crystal & case & theory & remark & result \\
\hline
InGaZnO$_4$ in a low-density amorphous state at 5.24 g/cm³ & Zn atom (bonded to 4 O at 1.95 to 2.10 Å), pristine, quenched model 5 & LAK on r2SCAN geometries & such values missed their lab check; a learned potential made the glass & electric quadrupole interaction constant C_Q(⁶⁷Zn) 17.3 MHz \\
α-cristobalite SiO2(101) with 4.9 single silanols per nm² & band of the antisymmetric C-H stretch of CH3 bonded to N (the lower in wavenumber of 2 such; 2 modes per cell) at the reacting site after the step O-H* + SiMe2(NMe2)2 → O-SiMe(NMe2)2* + CH4, 1.6 nm² cell & rev-vdW-DF2 & such values missed their lab check in r2SCAN+rVV10; the product may have lower forms & harmonic vibrational frequency (intensity-weighted average) 2909 1/cm \\
CH$_3$NC(CH$_3$)NC* → CH$_2$NC(CH$_3$)NC* + H* on Ru(10-15) & - & r2SCAN+rVV10//rev-vdW-DF2 & the same calculation in rev-vdW-DF2 missed its lab check & activation energy (E$_a$) relative to the adsorbed reactant state 0.36 eV \\